First-principles data

PBE+D3(BJ) run on ordered Cd₀.₅Mg₀.₂₅Zn₀.₂₅S₀.₇₅Te₀.₂₅ (Pm, monoclinic), point defect Tl_Cd (next to 3 S and 1 Te), on 1 of 8 sublattice sites finished: net spin moment of the cell = 0.924 μB, largest spin moment on one atom = 0.176 μB